formula	case	theory	remark	shortest Rh–Rh bond [Å]	longest Rh–Rh bond length [Å]	rhodium–chlorine bond distance to the adsorbate [Å]
uncovered (111) face of rhodium	surface Rh atom (bonded to 9 Rh, and to Cl of the adsorbate; level with the adsorbate-free surface's top heavy atom; one of 4 alike) beside intact adsorbed WOCl4, coverage 1.01 per nm²	r2SCAN+rVV10	partly dissociated, with a bond stretched by over 18%; at best metastable, as a reacted form is lower	2.62	2.75	2.49